Calculated properties

[DD-PBE0] amorphous InGaZnO₄ with an O vacancy, quenched at a rate of 270 K/ps, Δμ = 0 relative to ½O₂, EF = CBM, sample 3 with 168 atoms (remark: a learned potential made the glass; not checked against measurements; corrected for the glass's own relaxation): E_f + Em (lowest formation energy, long-range migration barrier), q = +2 = 4.51 eV